Computed values

O vacancy with 2 added H atoms near the monoclinic HfO2(001)/amorphous SiO2 interface, d = 0.2 Å from interface 1 into m-HfO2 by hybrid DFT (HSE06) (remark: one site in one model; this method missed its lab check) => isotropic Hf-177 hyperfine coupling of the atom with the most spin (charge state -1) 227.9 MHz